[DFT-r2SCAN] Ti3Ru2Cu (P4/mmm): atomic volume = 14.4 A^3/atom
[DFT-r2SCAN] K2N2Cl (C2/m), +2.25% uniaxial strain along [100], other dimensions held: mean density of states in a window of roughly ±0.2 eV centred on EF = 0.546 states/eV per atom, energy difference ΔE with respect to the unstrained lattice = 1.121 meV per atom, stress along the uniaxial loading direction (positive for tension) = 0.828 GPa
[MACE-MPA-0 (machine-learned potential)] rhombohedral Y3Pd2Sn7 (R-3m): softest optical mode frequency at q = 0 (negative if unstable) = -61.45 cm-1
[DFT-r2SCAN] orthorhombic ZrNiSi2 (Pmn21): ρ = 6.012 g/cm^3, avg. NN distance rNN = 2.446 angstrom, a = 3.840 angstrom, unit cell dimension b = 5.687 angstrom, c = 5.212 angstrom, average nearest-neighbor distance at the 10-coordinate Zr site = 2.842 angstrom
[DFT-r2SCAN] SrYAuS3 (Cmcm): softest optical mode frequency at q = 0 (negative if unstable) = -30.36 cm-1
[DFT-HSE06] Ba2ZnMoO6 (Fm-3m): formation energy per atom = -2.43 eV atom⁻¹
[PET-MAD-S 1.6 (machine-learned potential)] Ag2ZnSiS4 (I-4): B0 = 63 GPa
[MACE-MPA-0 (machine-learned potential)] tetragonal HfZrIr2Co2Tl2 (P-4m2): B0 = 165 GPa
[DFT-PBEsol] tetragonal FeAu5Ag2 (I4/mmm): atomic volume = 16.3 A^3/atom
[DFT-HSE06] Fe5Al (C2/m), spins ferromagnetic (remark: doubtful: it includes the strain energy of another functional's geometry): formation energy per atom = -0.01 eV atom⁻¹
[WC] MnRh2In (P4/mmm), +2% biaxial strain in the (001) plane, other dimensions held: theoretical bandgap = 0.00 eV
[DFT-PBEsol] orthorhombic Ba2SrCaP2O (Cmcm): formation energy per atom = -1.66 eV atom⁻¹
[r2SCAN+rVV10] tetragonal Ti4CrN4 (I4/m): formation energy per atom = -1.69 eV atom⁻¹
[GW (G0W0 from PBEsol)] rhombohedral Mg2ZrTiO6 (R3), -2.4% (11-20) biaxial strain: theoretical minimum direct band gap = 5.866 eV
[DFT-r2SCAN] cubic V6InSn (Pm-3): formation energy per atom = 0.01 eV atom⁻¹
[r2SCAN+rVV10] monoclinic CoNi4Si10 (C2/m), uniaxially strained by -3% along [001]: theoretical bandgap = 0.00 eV
[DFT-r2SCAN] trigonal CdHgSSe (P3m1), -2.4% biaxial strain in (0001), no Poisson relaxation: theoretical minimum direct band gap = 0.267 eV
[PBEsol+DMFT] FeIr3 (Pm-3m): largest persistent d-electron local moment in the paramagnet = 0.795 μB, max. instantaneous d moment = 2.043 μB, quasiparticle mass enhancement factor m*/mb = 1.400
[DFT-PBEsol] ZrTaV2O6 (R3) (remark: doubtful: the average over energy may be far from the value at the Fermi level itself, and can even change the other way): mean density of states in a window of roughly ±0.2 eV centred on EF = 0.431 states/eV per atom
[DFT-HSE06] K6Fe2O5 (Cm), -0.8% uniaxial strain along [001]: total magnetic moment per atom = 0.00 Bohr magnetons per atom
[PET-OMat-S (machine-learned potential)] orthorhombic SrY2S3 (Immm): softest optical mode frequency at q = 0 (negative if unstable) = 95.35 cm-1
[OFR2] TiRuPtCu (Pmmm), at 6 GPa: mean density of states in a window of roughly ±0.2 eV centred on EF = 0.902 states/eV per atom, Fermi-surface average of vF = 2.659 10⁵ m/s
[WC] InRuNi2C (P4/mmm): mean density of states in a window of roughly ±0.2 eV centred on EF = 0.508 states/eV per atom
[vdW-DF3-opt1] hexagonal TaNiGa (P-62m): mean density of states in a window of roughly ±0.2 eV centred on EF = 0.479 states/eV per atom, energy relative to the F-43m phase = 21.81 meV per atom